Calculated properties

transfer of CH<sub>3</sub>CH from adsorbed Ru(CH<sub>3</sub>CH) to the Ru(10-11) surface, leaving a Ru adatom was studied in optB88-vdW//rev-vdW-DF2 (remark: the same calculation in rev-vdW-DF2 missed its lab check; an earlier saddle may be higher), where its activation barrier relative to the adsorbed reactant equals 0.26 eV.

Within optB88-vdW//rev-vdW-DF2, the reaction CH3CH2CH2C* → CH3CH2CHC* + H* on Rh(211) (remark: the same calculation in rev-vdW-DF2 missed its lab check) is found to have an activation barrier relative to the adsorbed reactant of 0.56 eV.

Ta(NH<sub>3</sub>)Cl_ads → Ta(HCl)(NH<sub>2</sub>)_ads on TaN(10-11) (ε phase, N surface termination) was studied in optB88-vdW//rev-vdW-DF2 (remark: the same calculation in rev-vdW-DF2 missed its lab check; only an estimate, as no saddle converged), where its activation barrier relative to the adsorbed reactant equals 1.63 eV.

Within rev-vdW-DF2, the reaction N(CH3)3* → CH3N(CH2)CH3* + H* on Al/Sc-terminated Al3Sc(111) (remark: this method missed its lab check) is found to have an activation barrier relative to the adsorbed reactant of 1.23 eV and a transition-state energy relative to the gas-phase reactant of 0.21 eV.

AlH(CH<sub>3</sub>)I* → AlH(CH<sub>3</sub>)* + I* on the Al-terminated Al<sub>3</sub>Ti(110) surface was studied in optB88-vdW//rev-vdW-DF2 (remark: the same calculation in rev-vdW-DF2 missed its lab check; the top lies below the separated reactants or products), where its activation barrier relative to the adsorbed reactant equals 0.07 eV and its transition-state energy relative to the gas-phase reactant equals -1.82 eV.

Within rev-vdW-DF2, CHCHCHC(C)CH* → CHCHCH* + CHCC* over Ni-terminated δ-Ni<sub>2</sub>Si (100) (b < a < c) (remark: this method missed its lab check) is found to have an activation barrier relative to the adsorbed reactant of 1.52 eV.

the decomposition of the RuH adsorbate to Ru and H adatoms on aluminum-terminated RuAl(100) was studied in RPBE//rev-vdW-DF2, where its activation barrier relative to the adsorbed reactant equals 0.78 eV.

the reaction CH3NCH* → CH3NC* + H* on Mo(111) was studied in rev-vdW-DF2 (remark: this method missed its lab check), where its activation barrier relative to the adsorbed reactant equals 0.32 eV.

the reaction cyclo[CH(SiH2)CHCHCHCH]* → (Cp)* + SiH2* on Ni/Si-terminated NiSi(010) (axes b < a < c) was studied in r2SCAN+rVV10//rev-vdW-DF2 (remark: the same calculation in rev-vdW-DF2 missed its lab check), where its activation barrier relative to the adsorbed reactant equals 0.75 eV.

Within r2SCAN+rVV10//rev-vdW-DF2, the reaction Zr(CH2)(CH3)* → Zr(CH3)* + CH2* on Si-terminated ZrSi2(021) (axes c < a < b) (remark: the same calculation in rev-vdW-DF2 missed its lab check; the barrier may be too low, as DFT didn't follow the whole path) is found to have an activation barrier relative to the adsorbed reactant of 1.26 eV.

Within RPBE//rev-vdW-DF2, the reaction CH3C(CH2)NH2* → CH2C(CH2)NH2* + H* on Si-terminated NiSi2(111) is found to have an activation barrier relative to the adsorbed reactant of 0.64 eV and a transition-state energy relative to the gas-phase reactant of 0.29 eV.

Within RPBE//rev-vdW-DF2, Co(CH<sub>2</sub>CHCH<sub>2</sub>)(CO)* → Co(CO)* + CH<sub>2</sub>CHCH<sub>2</sub>* on Co(0001) (remark: DFT didn't follow the whole path) is found to have an activation barrier relative to the adsorbed reactant of 0.78 eV.

Within RPBE//rev-vdW-DF2, the reaction Si2Cl6* → SiCl2SiCl3* + Cl* on Si-terminated CoSi2(111) precovered with 2.0 Co(Cp) per nm² (1.49 nm² cell) (remark: the barrier may be too low, as DFT didn't follow the whole path; the reactant is unbound in this method, so this means little) is found to have an activation barrier relative to the adsorbed reactant of 0.99 eV.

SiBr<sub>2</sub>* → SiBr* + Br* on the Si-terminated Mo<sub>3</sub>Si(110) surface was studied in r2SCAN+rVV10//rev-vdW-DF2 (remark: the same calculation in rev-vdW-DF2 missed its lab check), where its activation barrier relative to the adsorbed reactant equals 0.33 eV and its transition-state energy relative to the gas-phase reactant equals -2.47 eV.

Al–Cl bond cleavage in Al(N(CH<sub>3</sub>)<sub>2</sub>)Cl* to give Al(N(CH<sub>3</sub>)<sub>2</sub>)* and Cl* on Al-terminated Al<sub>3</sub>Ta(110) was studied in r2SCAN+rVV10//rev-vdW-DF2 (remark: the same calculation in rev-vdW-DF2 missed its lab check; the top lies below the separated reactants or products), where its activation barrier relative to the adsorbed reactant equals 0.85 eV.

Within r2SCAN+rVV10//rev-vdW-DF2, the reaction Nb(CO)2* → Nb(CO)* + CO* on Si-terminated NbSi2(10-12) (remark: the same calculation in rev-vdW-DF2 missed its lab check; the barrier may be too low, as DFT didn't follow the whole path) is found to have an activation barrier relative to the adsorbed reactant of 0.62 eV.

the reaction Al(C2H5)(EtCp)* → Al(C2H5)* + (EtCp)* on Al/Ir-terminated IrAl(110) was studied in r2SCAN+rVV10//rev-vdW-DF2 (remark: the same calculation in rev-vdW-DF2 missed its lab check), where its activation barrier relative to the adsorbed reactant equals 0.48 eV.

Within RPBE//rev-vdW-DF2, the reaction OSiO* → SiO* + O* on Si-terminated MnP-type RhSi(011) (axes b < a < c) (remark: the top lies below the separated reactants or products) is found to have an activation barrier relative to the adsorbed reactant of 1.20 eV.

Within optB88-vdW//rev-vdW-DF2, the decomposition of surface-bound CH<sub>2</sub>N to surface-bound HCN and hydrogen adatom on Cu(111) (remark: the same calculation in rev-vdW-DF2 missed its lab check) is found to have an activation barrier relative to the adsorbed reactant of 1.23 eV.

the reaction Al(CH3CH(CH2)CH3)2(Me-amd)* → Al(CH3CH(CH2)CH3)(Me-amd)* + CH3CH(CH2)CH3* on Al-terminated θ-CuAl2(001) (Me-amd: N,N'-dimethylacetamidinate) was studied in optB88-vdW//rev-vdW-DF2 (remark: the same calculation in rev-vdW-DF2 missed its lab check), where its activation barrier relative to the adsorbed reactant equals 0.78 eV and its transition-state energy relative to the gas-phase reactant equals -1.34 eV.

the reaction HCl* → Cl* + H* on Si-terminated tetragonal MoSi2(112) precovered with 3.2 CH per nm² (1.24 nm² cell) was studied in optB88-vdW//rev-vdW-DF2 (remark: the same calculation in rev-vdW-DF2 missed its lab check on clean surfaces' barriers), where its activation barrier relative to the adsorbed reactant equals 0.03 eV, its activation energy of the reverse reaction from the separately adsorbed products equals 2.20 eV and its change in transition-state energy from the clean surface, with both energies relative to the gas equals -0.25 eV.

Within RPBE//rev-vdW-DF2, the decomposition of surface-bound CH<sub>3</sub>N(C)CH<sub>2</sub>CN(CH<sub>2</sub>)CH<sub>3</sub> to surface-bound CH<sub>3</sub>N(C)CH<sub>2</sub>CN(CH)CH<sub>3</sub> and hydrogen adatom on Ni(111) is found to have an activation barrier relative to the adsorbed reactant of 0.64 eV.

Within r2SCAN+rVV10//rev-vdW-DF2, the reaction iPr-amd* → CH3CH(CH3)NC(CH3)NC(CH3)CH3* + H* on Co/Si-terminated CoSi(100) (iPr-amd: N,N'-diisopropylacetamidinate) (remark: the same calculation in rev-vdW-DF2 missed its lab check; the slab's lower magnetic state isn't used) is found to have an activation barrier relative to the adsorbed reactant of 0.89 eV.

Within r2SCAN+rVV10//rev-vdW-DF2, CH<sub>3</sub>C(ad) → CH<sub>2</sub>C(ad) + H(ad) on β-Mo<sub>2</sub>N(001) (Mo/N-terminated) (remark: the same calculation in rev-vdW-DF2 missed its lab check) is found to have an activation barrier relative to the adsorbed reactant of 0.38 eV.